Simulation summary

InGaZnO4 [P2/m, No. 10], substitutional manganese on the gallium site, Ga and Zn ordered in rows, charge +2, spin 1, about Cs symmetry, nucleus: Mn with 5 O at 1.67 to 2.09 Å, part of the defect and with the most spin | DD-PBE0 on HSE06 geometries (remark: not checked against measurements) | ⁵⁵Mn quadrupole coupling constant CQ -53.3 MHz
Σ7 (21-30)[0001] symmetric tilt grain boundary in hcp Os | r2SCAN | shortest Os–Os interatomic distance 2.46 Å
B2 RuAl [Pm-3m, No. 221], substitutional manganese on the aluminum site | r2SCAN (remark: not checked against measurements) | isotropic elastic dipole (positive for lattice expansion) -0.3 eV
water-solvated [Zn(S2O3)(H2O)5] complex, octahedral, singlet, ligand bound by 1 S; ligand, in any protonation state: thiosulfate | ωB97M-V/SMD//B3LYP-D4 with no outer waters | WBI(Zn–S_ligand) 0.26 | WBI_min(Zn–OH2) 0.09 | maximum zinc–water bond order (Wiberg) 0.10
Ir thermal ALD (Ir(MeCp)(CHD)/purge/O2/purge/NH3/purge) on Ir(111), doses: 10 Pa for 2 s then 100 Pa for 10 s then 100 Pa for 10 s, with 5 s purges, chd: 1,3-cyclohexadiene | a mean-field microkinetic model on r2SCAN+rVV10//rev-vdW-DF2 (worse than guessing on published processes) (remark: this model missed its lab check; the model has no sink for the precursor's carbon, so any that stays limits growth; self-limited growth, with solid C favoured) | net Ir GPC at 200 °C 1.8 atoms/nm²
Cu2O(100) with 5.6 bridging OH/nm² (model of native copper oxide), inhibitor layer of (dimethylamino)trimethylsilane (bound by SiMe3(NMe2) + H* → SiC3H9* + C2H7N), 1.43 nm² cell | r2SCAN+rVV10 (remark: this method missed its lab check on layers' densities and losses) | number of molecules per unit area at saturation (until sites run out or further molecules gain over 0.5 eV less than the first) 2.8 molecules per nm²
surface reaction SiH4(ads) + I(ads) → SiH3(ads) + HI(ads) on Mo(110) | RPBE//rev-vdW-DF2 (remark: not checked against measurements) | reaction energy at infinite separation of the adsorbed species 2.01 eV
amorphous oxide with a metal composition of In:Ga:Zn = 4:2:3, Zn atom (with a share of the trapped electrons; neighbours O at 1.96, 1.96 and 2.05 Å; nearest metal In at 2.74 Å; 2.91 Å from the defect) at interstitial H (charge -1; as a hydroxyl; nearest metals Zn at 2.3 Å, Ga at 2.5 Å, Zn at 2.6 Å, In at 2.8 Å and Zn at 2.9 Å) | HSE06 ΔSCF on r2SCAN geometries (remark: not checked against measurements; a learned potential made the glass; it may ionize in a larger cell; metals trap two of the electrons, and in HSE06 such forms are almost never as stable as charge +1; includes a lasting rearrangement of the glass; without the cell's charged background, about 0.2 eV higher per unit of positive charge) | XPS chemical shift ΔEb of the Zn 2p level relative to its mean in the defect-free film -0.49 eV
Si(OEt)4 adsorbed on Si(100)-(2×1), with one OH and one H on each dimer, and every OH on the same side of the row, coverage 0.85 per nm², intact | r2SCAN+rVV10 (remark: not checked against measurements) | E_ads (negative for stable adsorption) -0.97 eV
Si2N2O, recoiling O atom, sinoite structure, axes c < b < a, bonded to 2 Si, 200-atom cell at 0 K, kicked about 3° off the line of one of its bonds, away from that neighbour, 29° from pointing at a bonded neighbour, 99° from the c axis, on a line that passes 0.5 Å from the N atom 2.7 Å ahead, one trajectory after a recoil of 20.6 eV | PBEsol on r2SCAN geometries (remark: not checked against measurements) | trajectory's peak potential energy above that of the defect-free crystal 15.17 eV
amorphous SiO2 with 4.1 OH per nm², reaction [C2F3O2]* + Ru(EtCp)2 → EtCp* + [C2F3O2]Ru(EtCp) (Ru(EtCp)2 = bis(ethylcyclopentadienyl)ruthenium) at a full inhibitor layer of CF3COOH (bound by CF3COOH + OH* → C2O2F3* + H2O; 3.4 per nm²), 1.45 nm² cell | optB88-vdW//r2SCAN+rVV10 (remark: not checked against measurements; crowded by its periodic images; from a constrained structure, not a true saddle; one patch of a glass that a learned potential made; the slab has a lower form) | Ea from the adsorbed state 3.15 eV
the gas-phase dissociation Mo(MeCp)(CO)(NO) → Mo(MeCp)(NO) + CO | ωB97M-V//ωB97X-D3(BJ) (remark: not checked against measurements; the double hybrid and the other functionals disagree; a ground state's spin is unsure) | bond dissociation energy (BDE) at 0 K 1.94 eV
amorphous In-Ga-O (In:Ga = 3:1) | HISS (remark: a learned potential made the glass; larger cells give narrower gaps) | calculated band gap counting localized tail states as band states 3.22 eV
aqueous conversion of [Fe(C6H4N3)(H2O)5]⁺ (octahedral, quintet, ligand bound by 1 ring N) to [Fe(C6H4N3)(H2O)4]⁺ (trigonal bipyramidal, quintet, ligand bound by 1 ring N), balanced by liquid water; ligand, in any protonation state: benzotriazole | LC-ωPBE-D3(BJ)/SMD//B3LYP-D4 with no outer waters (remark: not checked against measurements) | standard Gibbs energy difference (products − reactants) at 25 °C 1.5 kJ/mol
SiO2 on Si0.75Ge0.25(001) strained to Si, Si dangling bond (backed by two Si and one Ge, a model of the Pb1 centre) near the interface, 1.0 Å into the Si0.75Ge0.25 from interface 1, total charge 0, reaction: Si• + HCl → Si-Cl + H | r2SCAN (remark: one path at one site in one model; a route with other bond changes is lower; not checked against measurements) | forward activation energy 1.61 eV | Ea,rev 0.28 eV
Ru3Al2B2 [Cmmm], r2SCAN structure, axes c < a < b | HSE06 + Boltzmann transport with a constant mean free path (remark: not checked against measurements) | orbital MR (B ⊥ I, Bλ = 100 T nm, three-axis average) 0.90 % | orbital MR (B ⊥ I, Bλ = 1000 T nm, three-axis average) 33 % | orbital magnetoresistance with field parallel to current (average of three axes, B times mean free path = 100 T nm) 0.25 % | orbital magnetoresistance with field parallel to current (average of three axes, B times mean free path = 1000 T nm) 6.5 %
Ta_6 cluster on the clean m-HfO2(-111) surface, lowest form found, unreacted with the surface | r2SCAN+rVV10 (remark: this method missed its lab check) | formation energy per atom relative to the bulk metal 2.24 eV | mean adsorption energy per atom relative to free atoms (positive = exothermic) 6.06 eV | reaction energy for dissociation into adsorbed fragments of 3 and 3 atoms 2.98 eV
atomic C adsorbed on Al/Sc-terminated Al3Sc(111) precovered with 13.8 Al per nm², 1.16 nm² cell | RPBE//rev-vdW-DF2 (remark: the same calculation in rev-vdW-DF2 missed its lab check on clean surfaces; an adsorbed atom has sunk below the surface) | shift in adsorption energy vs. the clean surface (positive if weaker) -0.04 eV
Ga-substituted polar orthorhombic Hf0.5Zr0.5O2 with Ga on 6.25% of cation sites and 1.56% of the O sites vacant to compensate it, (001) film at -1% biaxial strain, one quasi-random Hf15Zr15Ga2O63 cell, uniform polarization reversal with oxygen crossing the cation planes, through Pbcm | r2SCAN+rVV10 | volume per cation site (TS) 32.36 Å³ | calculated VBM–CBM gap (at the transition state) 3.80 eV
Co(CH2CHCH)(CO)3(ads) → Co(CO)3(ads) + CH2CHCH(ads) on mixed-terminated (Al/Co) CoAl(110) | r2SCAN+rVV10//rev-vdW-DF2 (remark: this method puts whole depositions too far uphill; the energy of spin polarization is rev-vdW-DF2's; the program warned about an electronic state; the slab's lower magnetic state isn't used) | reaction energy at infinite separation of the adsorbed species -0.06 eV
hydroxylated α-Al2O3(0001), with 15.3 bridging OH per nm², band of the bend of OH bonded to two Al (the 2nd highest in wavenumber of 3 such; one mode per cell) at the reacting site before the step O-H* + Hf(MeCp)2Me(OMe) → O-Hf(MeCp)2(OMe)* + CH4, 1.4 nm² cell | r2SCAN+rVV10 (remark: not checked against measurements; less sure, as it couples to atoms that were held) | integrated IR absorption intensity per cell, polarised along the surface normal 0.1 km/mol
O-decorated Σ9 (221)[1-10] symmetric tilt grain boundary in fcc Cu, interstitial, 5.21 solute atoms per nm² | LAK + Landauer transport (remark: the same calculation in r2SCAN missed its lab check on pure metals' clean boundaries) | added area-specific resistance vs. the undoped boundary 0.569 fΩ m² | RA 0.822 fΩ m² | average reflection probability R 48.3 % | area-normalised Landauer conductance, G/A 0.5878 ×10¹⁵ S/m²
bare TiN(100) surface, reaction [C4H10O3P]* + Ru(chd)(CO)3 → [C4H10O3P]Ru(chd)(CO)2* + CO (Ru(chd)(CO)3 = tricarbonyl(1,3-cyclohexadiene)ruthenium) at a full inhibitor layer of butylphosphonic acid (bound by BuPO3H2 → PC4H10O3* + ½ H2; 5.6 per nm²), 1.78 nm² cell | r2SCAN+rVV10 (remark: not checked against measurements; from a constrained structure, not a true saddle) | apparent activation energy relative to the separated reactants 7.70 eV
gaseous Co(iPr-amd)2, iPr-amd: N,N'-diisopropylacetamidinato | r2SCAN-D4//PBE0-D3(BJ) | energy of the doublet relative to the quartet 37.2 kJ/mol